Simulation summary

Within ωB97X-D3(BJ), the product complex of the gas-phase ligand exchange SiH2I2 + Al(N(CH3)2)3 → SiH2IN(CH3)2 + Al(N(CH3)2)2I (spin singlet) is found to have a Al-I distance (bond that the reaction forms) of 2.49 Å and a Al-I Mayer bond order (bond that the reaction forms) of 1.16.
Within ωB97X-D3(BJ), the gas-phase ligand exchange Al(CH3)2Cl + SiH2I2 → Al(CH3)ClI + SiH2ICH3 is found to have a Al-I distance (new bond in the first product) of 2.44 Å, a Al-I Mayer bond order (new bond in the first product) of 1.22 and a Hirshfeld charge on the Al in the first product of 0.50 e.